Simulation summary

compound  system  method  remark  result
sinoite (Si₂ON₂)  arsenic dopant on an oxygen site (AsO)  HSE06 hybrid DFT  -  distance between As and its nearest neighbor Si in the 0 charge state 2.23 Å; As dopant offset from the lattice site at q = 0 1.02 Å; distance between As and its nearest neighbor Si in the -1 charge state 2.19 Å; As dopant offset from the lattice site at q = -1 1.03 Å
beta-Si₃N₄  arsenic dopant on a nitrogen site (AsN), 6h Wyckoff site, 3 Si neighbours, mean distance 1.74 Å  HSE06 hybrid DFT  this charge state isn't settled  distance between As and its nearest neighbor Si in the -4 charge state 2.36 Å; As dopant offset from the lattice site at q = -4 2.05 Å